{"compound": "Ga8TeSe3S4", "space_group": "Pm", "system": "neutral Ga-on-Se antisite (site 2 of 3), 32-atom cell, from the pure elements", "method": "HSE06+D3(BJ)", "remark": "doubtful: it includes the strain energy of another functional's geometry", "formation energy E_f [eV]": 3.53}
{"compound": "ordered In0.875Ga0.125Se0.625S0.375", "space_group": "P3m1, No. 156", "system": "neutral V_{Se} (site 2 of 5), 48-atom cell, μi = μi(pure element)", "method": "r2SCAN+D3(BJ)", "formation energy E_f [eV]": 2.39}
{"compound": "CaAuF4", "space_group": "I4/mcm", "system": "neutral Ca-on-Au antisite, 24-atom cell, from the pure elements", "method": "HSE", "remark": "doubtful: it includes the strain energy of another functional's geometry", "formation energy E_f [eV]": -9.90}
{"compound": "V5P3", "space_group": "P63/mcm, No. 193", "system": "neutral native vanadium interstitial, 32-atom simulation cell, P-rich chemical potentials", "method": "GGA-PBEsol", "formation energy E_f [eV]": 3.62}
{"compound": "InBi3Te4", "space_group": "I4/mmm, No. 139", "system": "neutral V_{Te} (next to 4 Bi and 2 In), 40-atom cell, μi = μi(pure element)", "method": "r²SCAN", "formation energy E_f [eV]": 0.16}
{"compound": "MgLuAlO4", "space_group": "R3m", "system": "neutral Mg-on-Al antisite, 28-atom cell, from the pure elements", "method": "HSE", "remark": "doubtful: it includes the strain energy of another functional's geometry", "formation energy E_f [eV]": 3.96}
{"compound": "SrPtZn", "space_group": "P4/nmm, No. 129", "system": "neutral V_{Pt}, 24-atom cell, μi = μi(pure element)", "method": "HSE", "remark": "doubtful: it includes the strain energy of another functional's geometry", "formation energy E_f [eV]": 2.31}
{"compound": "Zr", "space_group": "Fm-3m", "system": "neutral B interstitial, 27-atom cell, from the pure elements", "method": "MS-PBEl", "remark": "doubtful: it includes the strain energy of another functional's geometry", "formation energy E_f [eV]": -0.58}
{"compound": "tin sesquiselenide", "space_group": "R-3m, No. 166", "system": "neutral V_{Sn}, 35-atom simulation cell, Sn-rich chemical potentials", "method": "PET-OMAD-S (machine-learned potential)", "remark": "doubtful: it includes the strain energy of another functional's geometry", "formation energy E_f [eV]": 1.85}
{"compound": "RuGa2Al6", "space_group": "P31m, No. 157", "system": "neutral Ga_{Al} (13-fold site), 27-atom cell, μi = μi(pure element)", "method": "vdW-DF-cx", "remark": "doubtful: it includes the strain energy of another functional's geometry", "formation energy E_f [eV]": 0.08}
{"compound": "V2Pt9Au", "space_group": "P4/mmm, No. 123", "system": "neutral Au_{V}, 24-atom cell, μi = μi(pure element)", "method": "PET-OMat-S (machine-learned potential)", "formation energy E_f [eV]": 2.27}
{"compound": "Sr2ZnGa4Al3", "space_group": "P-4m2, No. 115", "system": "neutral V_{Al} (5-fold site), 30-atom cell, μi = μi(pure element)", "method": "r²SCAN", "formation energy E_f [eV]": 1.00}
{"compound": "La3Ir3Ga2", "space_group": "P21/m", "system": "neutral Ir vacancy (8-fold site), 32-atom cell, from the pure elements", "method": "SOGGA", "remark": "doubtful: it includes the strain energy of another functional's geometry", "formation energy E_f [eV]": 1.10}
{"compound": "Ge2Si3C3", "space_group": "Pm, No. 6", "system": "neutral V_{Ge} (site 1 of 2), 32-atom cell, μi = μi(pure element)", "method": "PET-OMAD-S (machine-learned potential)", "formation energy E_f [eV]": 0.05}
{"compound": "Sc5Ga2Si", "space_group": "Fmmm", "system": "neutral Ga-on-Si antisite, 32-atom cell, from the pure elements", "method": "r²SCAN", "formation energy E_f [eV]": 0.29}
{"compound": "Pd3AuTe8", "space_group": "C2/m", "system": "neutral Pd vacancy (site 2 of 2), 36-atom cell, from the pure elements", "method": "mBEEF", "remark": "doubtful: it includes the strain energy of another functional's geometry", "formation energy E_f [eV]": 1.74}
{"compound": "La4AsTe3", "space_group": "R-3m, No. 166", "system": "neutral V_{La} (next to 3 As and 3 Te), 32-atom cell, μi = μi(pure element)", "method": "GGA-PBEsol", "formation energy E_f [eV]": 3.38}
{"compound": "MgScPdNi", "space_group": "F-43m, No. 216", "system": "neutral V_{Mg}, 32-atom cell, μi = μi(pure element)", "method": "HSE", "remark": "doubtful: it includes the strain energy of another functional's geometry", "formation energy E_f [eV]": 2.22}
{"compound": "Mg5AgIn4", "space_group": "P4/mmm, No. 123", "system": "neutral Mg_{Ag}, 40-atom cell, μi = μi(pure element)", "method": "GGA-PBEsol", "formation energy E_f [eV]": 0.71}
{"compound": "Ba2IrCu", "space_group": "R3m, No. 160", "system": "neutral Cu_{Ir}, 28-atom cell, μi = μi(pure element)", "method": "optB88-vdW", "remark": "doubtful: it includes the strain energy of another functional's geometry", "formation energy E_f [eV]": 0.34}
{"compound": "ordered Ga0.875Al0.125As0.875Sb0.125", "space_group": "R3m, No. 160", "system": "neutral V_{Ga} (site 2 of 7), 48-atom cell, μi = μi(pure element)", "method": "r²SCAN", "formation energy E_f [eV]": 1.73}
{"compound": "Ti5NbC2N4", "space_group": "P3m1, No. 156", "system": "neutral V_{Ti} (site 3 of 5), 48-atom cell, μi = μi(pure element)", "method": "GGA-PBEsol", "formation energy E_f [eV]": 3.59}
{"compound": "ordered YSc0.75In0.25N2", "space_group": "P2/m, No. 10", "system": "neutral V_{Sc} (site 1 of 2), 32-atom cell, μi = μi(pure element)", "method": "AM05", "remark": "doubtful: it includes the strain energy of another functional's geometry", "formation energy E_f [eV]": 9.72}
{"compound": "La2GeMoO8", "space_group": "I-4, No. 82", "system": "neutral V_{O} (next to 1 Ge), 24-atom cell, μi = μi(pure element)", "method": "r²SCAN", "formation energy E_f [eV]": 4.29}